formula, space group, system, functional, result
FeB-type YCu, -, "neutral copper vacancy (V_Cu), 32-atom cell", hybrid DFT (HSE06), DOS near E_F (about ±0.4 eV) 0.595 states/eV per atom
Fe3Pd4Ni, C2/m, -, DFT (r2SCAN), DOS near E_F (about ±0.4 eV) 0.647 states/eV per atom; spin polarisation near the Fermi level -61.41 %; largest local spin magnetic moment μ_spin 3.478 μB
Mo2CoRh3Cu2, "C222, No. 21", -, r²SCAN+rVV10, DOS near E_F (about ±0.4 eV) 0.604 states/eV per atom; ΔH_mix relative to MoRh2Cu (I4/mmm) and MoCo2Cu (I4/mmm) 19.18 meV per atom
ZrHg, "P4/mmm, No. 123", -, DFT-PBEsol, DOS near E_F (about ±0.4 eV) 0.931 states/eV per atom
Ni4Cu3Al, Pmm2, "neutral Cu vacancy (site 3 of 3), 32-atom cell", hybrid DFT (HSE06), DOS near E_F (about ±0.4 eV) 0.477 states/eV per atom
La2CuZn4Al3, "P-4m2, No. 115", -, mBEEF, DOS near E_F (about ±0.4 eV) 0.474 states/eV per atom
Hf2Pd3Ag, "P4mm, No. 99", "neutral silver vacancy (V_Ag), 24-atom cell", DFT-PBEsol, DOS near E_F (about ±0.4 eV) 0.483 states/eV per atom
Ta2GaC MAX phase, "P6_3/mmc, No. 194", -, DFT (r2SCAN), DOS near E_F (about ±0.4 eV) 0.325 states/eV per atom
4H-elemental silver, "P6_3/mmc, No. 194", "substitutional antimony (Sb_Ag) (site 1 of 2), 1 in 36", DFT (r2SCAN), DOS near E_F (about ±0.4 eV) 0.273 states/eV per atom
ZrCuAl2, P4/mmm, "Ga substituting for Al, 1 in 16", r²SCAN-L, DOS near E_F (about ±0.4 eV) 0.399 states/eV per atom
LaSc2Rh9, "C2/m, No. 12", -, N12, DOS near E_F (about ±0.4 eV) 1.043 states/eV per atom
Pd3In, Pmmn, "Hg substituting for In, 1 in 8", hybrid DFT (HSE06), DOS near E_F (about ±0.4 eV) 0.290 states/eV per atom
NbPt12Al3, P4/mmm, -, DFT (r2SCAN), DOS near E_F (about ±0.4 eV) 0.439 states/eV per atom
Zr5Sn3Si, "P6_3/mcm, No. 193", -, HISS, DOS near E_F (about ±0.4 eV) 0.436 states/eV per atom
Co3NiO8, "R-3m, No. 166", -, rVV10, DOS near E_F (about ±0.4 eV) 0.735 states/eV per atom; spin polarisation near the Fermi level -54.44 %; arithmetic mean of the Voigt and Reuss shear moduli 34.94 GPa; Hill Young's modulus E_H 91.56 GPa; second-order elastic constant C11 316.4 GPa; second-order elastic constant C12 103.5 GPa
Hf5C4N, "C2/m, No. 12", "substitutional molybdenum on the hafnium site (Mo_Hf) (site 1 of 3), 1 in 15", DFT (LDA), DOS near E_F (about ±0.4 eV) 0.211 states/eV per atom